DFT results

[rev-vdW-DF2] substitutional Zr impurity at a lattice site 3.6 Å beneath the (100) surface of Cu: Zr height above the topmost atoms of the clean surface = -3.50 Å, Zr offset from the lattice site = 0.06 Å, distance between Zr and the closest Cu atom = 2.61 Å, Bader net atomic charge Q(Zr) = 1.35 e, maximum host-atom displacement = 0.20 Å